Calculated properties

At the r²SCAN-D4//ωB97X-D3(BJ) level, the gas-phase Sn(CH₃)₄ + BH₃ ligand-exchange product complex before dissociation into SnH(CH₃)₃ and BH₂CH₃ (total electron spin 0) (remark: not checked against measurements) shows an enthalpy at 298 K relative to the separated reactants of -88.5 kJ/mol.
At the PW6B95-D3(BJ)//ωB97X-D3(BJ) level, the reactant complex of the gas-phase oxygen transfer Ru(CH₂CHCHCH₂)(CO)₂ + N₂O → RuO(CH₂CHCHCH₂)(CO)₂ + N₂ (total electron spin 0) (remark: not checked against measurements) shows an enthalpy at 298 K relative to the separated reactants of -21.7 kJ/mol.
According to PBE0-D3(BJ)//ωB97X-D3(BJ), the reactant complex of the gas-phase abstraction Rh(cod)Cp + F → Rh(cyclo[CH2CH2CHCHCH2CHCHCH])Cp + HF (doublet; cod: 1,5-cyclooctadiene) (remark: not checked against measurements) has an enthalpy at 298 K relative to the separated reactants of -188.7 kJ/mol.
At the ωB97M-V//ωB97X-D3(BJ) level, the reactant complex of the gas-phase protolysis Ti(CH3)Cl3 + H2O2 → Ti(OOH)Cl3 + CH4 (singlet) (remark: not checked against measurements) shows an enthalpy at 298 K relative to the separated reactants of -38.8 kJ/mol.
At the PBE0-D3(BJ)//ωB97X-D3(BJ) level, the product complex of the gas-phase ligand exchange Ir(Me-amd)(CO)2 + SiH2Cl2 → IrCl(CO)2 + SiH2ClN(C(CH3)(NCH3))(CH3) (singlet; Me-amd: N,N'-dimethylacetamidinate) (remark: not checked against measurements) shows an enthalpy at 298 K relative to the separated reactants of -74.4 kJ/mol.
At the ωB97M-V//ωB97X-D3(BJ) level, the complex of PtF₅ with SiCl₃F produced in the gas-phase abstraction reaction between PtF₆ and SiCl₃ (spin multiplicity 2) (remark: not checked against measurements; strong spin-orbit coupling is left out) shows an enthalpy at 298 K relative to the separated reactants of -585.7 kJ/mol.
According to PW6B95-D3(BJ)//ωB97X-D3(BJ), the product complex of the gas-phase protolysis Al(CH3CH(CH3)O)(CH3)2 + HBr → Al(CH3)2Br + CH3CH(CH3)OH (singlet) (remark: not checked against measurements) has an enthalpy at 298 K relative to the separated reactants of -130.9 kJ/mol.
At the PBE0-D3(BJ)//ωB97X-D3(BJ) level, the reactant complex of the gas-phase reaction CoCp2 + Si(OCH3)(OSiH3)3 → Co(CH3O)Cp + Si(OSiH3)3(cyclo[CHCHCHCHCH]) (doublet; second reactant: a molecular model of a methoxy group; surface modeled: silica) (remark: not checked against measurements) shows an enthalpy at 298 K relative to the separated reactants of -22.4 kJ/mol.